DFT results

GGA-PBE run on Ti2CN (P4/mmm, #123), neutral carbon vacancy (V_{C}), 32-atom cell finished: average displacement of first-nearest-neighbor atoms away from the defect site = 0.091 Å, greatest distance moved by any host atom = 0.098 Å
GGA-PBEsol run on tungsten phosphide (WP) (P-6m2, #187), neutral phosphorus-on-tungsten antisite defect (P_{W}), 36-atom cell finished: average displacement of first-nearest-neighbor atoms away from the defect site = -0.011 Å, greatest distance moved by any host atom = 0.066 Å